When orthorhombic bismuth tantalate is calculated with a calculation of effective masses (r2SCAN on HSE06's structure, without spin-orbit coupling), the energy separation between the CBM and the opposite-spin conduction band edge is 0.00 eV, the energy separation to the next conduction band at the CBM is 0.40 eV, the smallest energy separation to the next band among states near the valence band maximum is 0.00 eV, the m_h* along the lightest direction is 1.73 m_e, the hole effective mass in the heaviest direction is 8.03 m_e and the magnitude of the exchange splitting of the valence band edge is 0.00 eV.
We ran a calculation of effective masses (r2SCAN on HSE06's structure, without spin-orbit coupling) on SrNb2Sb2O9 (I4/mmm) and found that its energy separation between the CBM and the opposite-spin conduction band edge is 0.00 eV, its energy separation to the next conduction band at the CBM is 0.04 eV, its smallest energy separation to the next band among states near the valence band maximum is 0.00 eV, its m_h* along the lightest direction is 2.97 m_e, its hole effective mass in the heaviest direction is 14.82 m_e and its magnitude of the exchange splitting of the valence band edge is 0.00 eV.